Simulation summary

We ran r2SCAN on BiCCaY2 (space group P4/mmm) and found that its mean Bader atomic volume of calcium is 14.1 Å³, its mean Bader atomic volume of yttrium is 17.8 Å³, its mean Bader atomic volume of carbon is 21.3 Å³ and its mean Bader atomic volume of bismuth is 49.6 Å³. When NiPt (space group I41/amd) is calculated with r2SCAN, the lightness (L*) is 87, the CIELAB red-green coordinate a* is 0.00, the CIE b* is 5 and the C* (CIELAB color) is 5. When IrK2Nd2O7 (space group R-3c) is calculated with r2SCAN, the separation of the two highest valence bands in the VBM spin channel is 0.00 eV. We ran r2SCAN on Ga4Mo (space group Im-3m) and found that its Mo-site Vzz is 0.00 ×10²¹ V/m², its Ga-site Vzz is -21.3 ×10²¹ V/m², its asymmetry parameter of the electric field gradient at Ga is 0.00, its Ga quadrupolar coupling constant CQ (absolute value) is 87.9 MHz and its frequency of the uppermost Ga NQR line is 44.0 MHz. When Cl6CsRb2Tl (space group R-3) is calculated with r²SCAN+rVV10, the Tl 6p orbital occupancy per atom is 1.3, the Cl 3p orbital occupancy per atom is 5.6 and the centre of gravity of the occupied Cl 3p states with respect to the top of the valence band is -0.66 eV. When W2Si (space group I4/mcm) is calculated with r2SCAN, the modulus of elasticity in shear is 147 GPa, the Young's modulus (Y) is 378 GPa, the Poisson's ratio ν is 0.29, the mass per unit volume is 15.2 g/cc, the bulk modulus under hydrostatic loading is 298 GPa and the universal anisotropy index A^U is 0.05. We ran r²SCAN+U on Mg14O16VZn (space group Pmmm) and found that its V quadrupolar coupling constant CQ (absolute value) is 1.12 MHz and its frequency of the uppermost V NQR line is 0.237 MHz. We ran r2SCAN on Ga2Pt4Y3 (space group C2/m) and found that its Ga 4p orbital occupancy per atom is 2.4 and its EF-referenced center of mass of the occupied Ga 4p partial DOS is -3.39 eV. When BiFeMnO6Sr (space group R3) is calculated with r²SCAN+U, the Fe 3d orbital occupancy per atom is 5.6, the centre of gravity of the occupied Fe 3d states with respect to the top of the valence band is -5.97 eV, the O 2p orbital occupancy per atom is 5.1 and the centre of gravity of the occupied O 2p states with respect to the top of the valence band is -2.63 eV. When B2S6SnSr (space group R-3) is calculated with r2SCAN, the Pugh's ratio B/G is 2.41, the longitudinal elastic wave velocity (vl) is 5.08 km s⁻¹, the vt is 2.63 km s⁻¹, the average speed of sound is 2.94 km s⁻¹, the Debye temperature θD is 310 K and the minimum phonon thermal conductivity is 0.72 W/(m·K). When Sr3Ga3Si (space group C2/m) is calculated with r2SCAN, the ε1 at 633 nm is 1.7 and the imaginary part of the relative permittivity at 633 nm is 15. We ran r2SCAN on IrLaPt (space group P-6m2) and found that its atomic volume is 22.6 Å^3/atom. When CoSSn (space group Pmn21) is calculated with r2SCAN, the S-site Vzz is -3.28 ×10²¹ V/m², the asymmetry parameter of the electric field gradient at S is 0.74, the S quadrupolar coupling constant CQ (absolute value) is 5.51 MHz and the frequency of the uppermost S NQR line is 2.99 MHz. We ran r²SCAN+rVV10 on Na3Sr3SbAs2 (space group P-62m) and found that its mean Bader atomic volume of sodium is 9.9 Å³, its mean Bader atomic volume of strontium is 22.2 Å³, its mean Bader atomic volume of antimony is 59.8 Å³ and its mean Bader atomic volume of arsenic is 48.4 Å³. We ran r2SCAN on SrGa2As2O7 (space group R32) and found that its hole effective mass in the ab plane is 6.4 m0 and its c-axis hole effective mass is 2.9 m0. When O5Pr2Ti (space group Pnma) is calculated with r2SCAN, the Pr 5d orbital occupancy per atom is 1.2, the centre of gravity of the occupied Pr 5d states with respect to the top of the valence band is -2.23 eV, the Ti 3d orbital occupancy per atom is 2.0, the centre of gravity of the occupied Ti 3d states with respect to the top of the valence band is -2.79 eV, the O 2p orbital occupancy per atom is 4.9 and the centre of gravity of the occupied O 2p states with respect to the top of the valence band is -1.76 eV. When anyuiite (AuPb2) is calculated with r2SCAN, the ε2 at 0.5 eV excluding the intraband (Drude) term is 58, the ε2 at 0.75 eV excluding the intraband (Drude) term is 59, the ε2 at 1 eV excluding the intraband (Drude) term is 55, the ε2 at 1.25 eV excluding the intraband (Drude) term is 47, the ε2 at 1.5 eV excluding the intraband (Drude) term is 39 and the ε2 at 2 eV excluding the intraband (Drude) term is 30. When Au6GeMg (space group P4/mmm) is calculated with HSE06, the calculated VBM–CBM gap is 0.00 eV. When B4IrY (space group Cmmm) is calculated with r2SCAN (remark: metallic, and in good metals electrons carry most of the heat), the Pugh's ratio B/G is 1.50, the longitudinal elastic wave velocity (vl) is 7.13 km s⁻¹, the vt is 4.24 km s⁻¹, the average speed of sound is 4.69 km s⁻¹, the Debye temperature θD is 643 K and the minimum phonon thermal conductivity is 1.8 W/(m·K). When HfPt2Y (space group P21/m) is calculated with r2SCAN, the ε1 at 633 nm is -2.9 and the imaginary part of the relative permittivity at 633 nm is 22. We ran r²SCAN+rVV10 on AsLa6Sb2Se3 (space group C2/m) and found that its width of the hyperbolic frequency range is 0.00 eV and its average interband contribution to Im(ε) in the 800–2500 nm range is 2.2. We ran r²SCAN+rVV10 on TlAg2BiI6 (space group R3) and found that its mean Bader atomic volume of thallium is 32.5 Å³, its mean Bader atomic volume of silver is 21.3 Å³, its mean Bader atomic volume of bismuth is 24.9 Å³ and its mean Bader atomic volume of iodine is 45.4 Å³. When CaVSb2O8 (space group Cmmm) is calculated with r²SCAN+U, the AFM–PM transition temperature TN is 5.2 K, the mean-field transition temperature TMF is 10 K, the Curie–Weiss temperature is -13 K, the width of the magnon spectrum is 6.1 meV, the maximum spin-wave velocity is 3.2 km s⁻¹ and the slowest spin-wave velocity vsw is 0.70 km s⁻¹. When AgGa4La2Pt3 (space group P-4m2) is calculated with r2SCAN, the calculated VBM–CBM gap is 0.00 eV.